Compound & Case & Method & Remark & Isotropic ⁶⁹Ga hyperfine coupling a [MHz] & Axial ⁶⁹Ga hyperfine coupling b (A∥ = a + 2b) [MHz] \\
\hline
GaN & manganese dopant on a gallium site adjacent to a calcium dopant on a gallium site, charge -1, spin 2, about Cs symmetry, nucleus: Ga with 4 N at 1.94 to 1.95 Å, 3.14 Å from the atom with the most spin, mean of 2 alike & DD-PBE0 on HSE06 geometries & the isotropic part lacks core polarization & 14.4 & 0.88 \\
monoclinic Ga2O3 & strontium dopant on a gallium site, charge +2, spin 3/2, on the Ga site with 6 O at a mean 2.00 Å, about Cs symmetry, nucleus: Ga with 4 O at 1.83 to 1.92 Å, 4.67 Å from the atom with the most spin, mean of 2 alike & HSE06 & a lower, rearranged state exists; a state with opposed spins is lower; the ground state is unsure; the isotropic part lacks core polarization & -15.9 & 0.22 \\
GaP & arsenic dopant on a gallium site, charge -1, spin 1/2, about C3v symmetry, nucleus: Ga with 4 P at 2.35 to 2.36 Å, 6.97 Å from the atom with the most spin, mean of 3 alike & HSE06 & the isotropic part lacks core polarization & 27.3 & 1.11 \\